First-principles data

Compound & Symmetry & Case & Method & Remark & Result & experiment \\
\hline
ordered Hf0.5Zr0.5SiC2 & P3m1 & - & RPA@r2SCAN & - & ΔEf -0.12 eV/atom & - \\
C10H4F3NO2S & P21/c & at 8 GPa & r2SCAN+D3(BJ) & - & lowest Γ-point phonon frequency excluding acoustic modes (imaginary reported as negative) 35.61 cm^-1 & - \\
Ti3Nb4N7 & R-3m & - & PET-OMat-S (machine-learned potential) & - & lowest Γ-point phonon frequency excluding acoustic modes (imaginary reported as negative) 75.58 cm^-1 & - \\
La5Ag4Sn & P4/mmm & - & HSE06 & - & theoretical Eg 0.00 eV & - \\
fcc Ar & - & at 4 GPa & LDA & - & electron effective mass m* 0.44 m0 & Ar (solid, Fm-3m) at ambient pressure: electron mass 0.5 m_e (from Wannier series of Xe impurity, impurity exciton spectra) \\
CdSnP2 chalcopyrite & - & +1.8% shear strain between [110] and [001] & HSE06 & - & mean nearest-neighbour distance 2.528 Å; distance from phosphorus to the closest atom in its first coordination shell 2.509 Å; distance from P to its farthest first-shell neighbor 2.588 Å & - \\
U4Ir4TlIn & P4/m & +1.5% biaxial strain in the (001) plane & r²SCAN & doubtful & volume per atom 21.6 A^3/atom & - \\
LaAlP2O6 & R-3m & at 10 GPa & r2SCAN+D4 & doubtful & hole effective mass mh* harmonically averaged over directions 2.796 m0 & - \\